Calculated properties

Within PBE, ordered LiBr₀.₅Cl₀.₅ [R3̄m] is found to have a calculated E_gap of 5.16 eV. Within rev-vdW-DF2, YSc₄N₅ [C2/m] (-1% biaxial strain in the (001) plane) is found to have a calculated E_gap of 0.00 eV. Within PBEsol, In2AlSb3 [I-4m2] (on the lattice of In2GaSb3) is found to have a calculated E_gap of 0.48 eV. Se₂S [C2] (-3% biaxial strain in the (001) plane, other dimensions held) was studied in HSE06@PBE, where its calculated E_gap equals 1.42 eV.